DFT results

crystal & space group & case & functional & remark & result \\
\hline
orthorhombic PbO & Pmc2_1, #26 & - & r2SCAN+rVV10 & - & magnetization M 0.00 μB/atom \\
Hf8HgZn2C6Bi & Pmm2 & - & DFT-r2SCAN & - & enthalpy of formation -0.79 eV per atom \\
trigonal Ta13VB4C12 & P-3m1, #164 & H_i center & DFT-r2SCAN & - & binding energy of a single interstitial H atom -1.86 eV; change in cell volume induced by one extra hydrogen atom 2.7 Å3; M_tot(host cell + one H atom) − M_tot(host cell) 0.00 μ_B \\
half-Heusler LiZnAs & F-43m, #216 & - & DFT-r2SCAN & - & average volume per atom 17.2 Å^3/atom \\
triclinic Zr12Sn2TcSiO32 & P1, #1 & - & DFT-r2SCAN & - & ρ 5.88 g/cc; energy relative to competing phases 73 meV atom⁻¹; E_coh 6.95 eV per atom \\
defect chalcopyrite CdGa2Se4 & I-4 & - & r2SCAN+rVV10 & - & enthalpy of formation -0.73 eV per atom \\
cubic YIr3B & Pm-3m, #221 & Vac_Y^× center, Y-rich growth conditions & DFT-r2SCAN & - & formation energy 4.42 eV \\
cubic Sr6HfO8 & Fm-3m, #225 & (111) facet & DFT-r2SCAN & on (111), C next to Sr, H to O, at a higher saddle than the lowest, with the bond at 1.48 Å & TS energy for CH4 bond scission calculated with the r2SCAN meta-GGA 0.16 eV \\